Simulation summary

With DFT (r2SCAN), we obtain for CeThTiN4 in Cmcm, No. 63 a hole effective mass along the a axis of 0.22 mₑ, a c-axis hole mass m_h,c of 0.36 mₑ and a b-axis hole mass m_h,b of 2.1 mₑ.